DFT results

TASK predicts that the point defect Sb_O in AgNCO (space group P21/m) (1 out of 8) (remark: doubtful: differences from other cells or methods may come from unequal k-meshes, smearings or other settings) has a largest atomic spin magnetic moment of 0.286 Bohr magnetons.
DFT (r2SCAN) predicts that a (100)-oriented SrFeO2Cl surface (space group C2/m) (film thickness 9.5 Å) (remark: not the ground state) has a largest atomic spin magnetic moment of 3.919 Bohr magnetons.
DFT (r2SCAN) gives a neutral Zn vacancy in Zn2Si3O8 (space group C2/m) (26-atom cell) a largest atomic spin magnetic moment of 0.309 Bohr magnetons.
DFT (PBEsol) predicts that MnCr2SnO6 (space group R3) has a largest atomic spin magnetic moment of 4.066 Bohr magnetons.